Simulation summary

We ran HSE on the (10-14) alpha-NaFeO2-type HfSrN2 surface (outermost layer N, subsurface SrHf, from the bulk band edges) and found that its ionization potential (IP) is 3.26 eV. When the (010) surface of WMoSe4 [Cmm2] (ending in 2 Se over WMo, from the bulk band edges) is calculated with r2SCAN+rVV10, the ionization potential (IP) is 5.16 eV. When the (1 1 2) CuO surface [P42/mmc] (outermost layer CuO, subsurface CuO, from the bulk band edges) is calculated with HSE, the ionization potential (IP) is 5.82 eV. Measurements on CuO (monoclinic, C2/c) find an ionisation energy of 5.42 eV. When the (1 0 0) FeBa12Si3S20 surface [Pm] (outermost layer S, subsurface 2 Ba, from the bulk band edges) is calculated with r2SCAN+rVV10, the ionization potential (IP) is 4.81 eV. We ran HSE on the (11-20) ordered LiTa0.5Nb0.5O3 surface [R3] (outermost layer O, subsurface O and O, from the bulk band edges) and found that its ionization potential (IP) is 9.15 eV. When the (1 0 1) chalcopyrite AlCuS2 surface [I-42d] (outermost layer S, subsurface Al, S and Al, from the bulk band edges) is calculated with r²SCAN, the ionization potential (IP) is 5.69 eV. We ran HSE on the (1 0 -1) Ba3B6O11F2 surface [P21] (outermost layer 3 O, subsurface O, from the bulk band edges) and found that its ionization potential (IP) is 7.60 eV. When the (1 1 2) ZnAg2SiTe4 surface [I-4] (outermost layer Te, subsurface 2 Te, from the bulk band edges) is calculated with HSE, the ionization potential (IP) is 5.71 eV. When the (1 1 0) ordered Ba0.75Sr0.25TiO3 surface [I4mm] (outermost layer half a layer of O, subsurface BaSrTi2O2, from the bulk band edges) is calculated with HSE, the ionization potential (IP) is 6.86 eV. When the (1 0 0) Cr2GaKO8 surface [C2/m] (outermost layer O, subsurface O and Cr, from the bulk band edges) is calculated with HSE, the ionization potential (IP) is 9.51 eV. We ran r2SCAN+rVV10 on the (10-12) Mg2SrAs2 surface [P-3m1] (outermost layer As, subsurface Mg, from the bulk band edges) and found that its ionization potential (IP) is 4.60 eV. When the (110) surface of AgZn2InS4 [I-42m] (ending in AgInS2 over Zn2S2, from the bulk band edges) is calculated with HSE, the ionization potential (IP) is 6.36 eV. We ran HSE on the (0 1 0) C18H14CuN8 surface [P-1] (outermost layer N, subsurface C (out of CH), N, H, H, C, C, H (out of CH), C, C, CNH, H, C and C, from the bulk band edges) and found that its ionization potential (IP) is 7.10 eV. When the (2 0 -1) C14H10HgN6S2 surface [C2/c] (outermost layer H (out of CH2), subsurface H (out of CH), half a layer of C, half a layer of C, HN, half a layer of C, half a layer of C, CHNS, C (out of CH), CH (out of CH2), 2 N, CH2, CH, H (out of CHNS) and 2 C, from the bulk band edges) is calculated with HSE, the ionization potential (IP) is 7.05 eV. When the (110) surface of Ga8BiAs7 [F-43m] (ending in Ga over Ga2As4, from the bulk band edges) is calculated with HSE, the ionization potential (IP) is 4.95 eV. We ran r²SCAN on the (01-12) surface of Sr3(BO3)2 [R-3c] (ending in O over Sr, from the bulk band edges) and found that its ionization potential (IP) is 5.25 eV. We ran HSE on the (0 0 1) HgCs3Br5 surface [Pnma] (outermost layer Br, subsurface Cs, from the bulk band edges) and found that its ionization potential (IP) is 6.63 eV. When the (0001) CdZr4P6O24 surface [R-3] (outermost layer Zr, subsurface 3 O, from the bulk band edges) is calculated with HSE, the ionization potential (IP) is 8.48 eV. When the (0 1 1) Gd5La3O12 surface [I212121] (outermost layer O, subsurface GdO2 and 2 La, from the bulk band edges) is calculated with HSE, the ionization potential (IP) is 5.23 eV. We ran HSE on the (0 1 0) RhAgF6 surface [P-1] (outermost layer F, subsurface 2 F, from the bulk band edges) and found that its ionization potential (IP) is 9.35 eV. We ran r²SCAN on the (1 0 0) Al4BaO7 surface [Pmn21] (outermost layer BaO, subsurface Al, from the bulk band edges) and found that its ionization potential (IP) is 5.86 eV. We ran HSE on the (102) surface of Cu4CdZnSn2S8 [P-42m] (ending in half a plane of S over Cu2CdSnS4, from the bulk band edges) and found that its ionization potential (IP) is 5.97 eV. We ran r²SCAN on the (0 1 1) Mg2SiSe4 surface [Pnma] (outermost layer half a layer of MgSe2, subsurface Mg, from the bulk band edges) and found that its ionization potential (IP) is 6.28 eV. When the (0001) SnNiTeO6 surface [P-31c] (outermost layer half a layer of Sn, subsurface 3 O, from the bulk band edges) is calculated with r2SCAN+U, the ionization potential (IP) is 7.22 eV. When the (010) surface of LiTaO3 [Pnma] (ending in half a plane of Li over O, from the bulk band edges) is calculated with HSE, the ionization potential (IP) is 6.38 eV. We ran HSE on the (101) surface of Ca3AlSb3 [Pnma] (ending in half a plane of Ca2Sb2 over Ca, from the bulk band edges) and found that its ionization potential (IP) is 3.32 eV. When the (1 1 0) AlMg2CuSe4 surface [I-42m] (outermost layer Mg2Se2, subsurface CuAlSe2, from the bulk band edges) is calculated with HSE, the ionization potential (IP) is 6.15 eV. We ran HSE on the (10-17) surface of CaLaPS [R3m] (ending in half a plane of S over Ca, from the bulk band edges) and found that its ionization potential (IP) is 4.83 eV. When the (0 1 0) ordered Cd0.2Zn0.8Te0.8Se0.2 surface [Imm2] (outermost layer Zn, subsurface Te, Te, Zn and CdSe, from the bulk band edges) is calculated with r2SCAN+rVV10, the ionization potential (IP) is 5.38 eV. When the (1 0 0) ordered CdGeAs1.5P0.5 surface [C2] (outermost layer half a layer of As, subsurface CdGe, from the bulk band edges) is calculated with HSE, the ionization potential (IP) is 5.29 eV. We ran HSE on the (1 1 0) V2MgO4 surface [I41/a] (outermost layer half a layer of Mg, subsurface V2O4, pattern: 2 of 2 that end so, from the bulk band edges) and found that its ionization potential (IP) is 5.04 eV. We ran HSE on the (1 0 0) CaSb2O4 surface [C2/m] (outermost layer Sb, subsurface SbO2, from the bulk band edges) and found that its ionization potential (IP) is 5.54 eV.